Simulation summary

## Ca3Rh2Cu (P4/mmm)
r2SCAN results
Rh 4d electron count per atom (filled states): 9.0
centre of gravity of the occupied Rh 4d states with respect to the Fermi energy: -1.50 eV
Cu 3d electron count per atom (filled states): 9.9
centre of gravity of the occupied Cu 3d states with respect to the Fermi energy: -2.70 eV

## Tl2Ag2US4 (C2/m)
r2SCAN results
U 5f electron count per atom (filled states): 2.9
normalized first moment of the occupied U 5f projected density of states about the VBM: -0.86 eV
S 3p electron count per atom (filled states): 4.6
normalized first moment of the occupied S 3p projected density of states about the VBM: -3.17 eV